Compound & Space group & Method & Remark & Result \\
\hline
niobium diselenide (NbSe$_2$) & P6$_3$/mmc & LAK & - & DOS within ~0.4 eV of E$_F$ 0.593 states/eV per atom \\
Ca1 Cu2 In1 & R$\bar{3}$m & DFT (LDA) & without LO-TO splitting & highest optical phonon frequency at Γ 222 cm-1 \\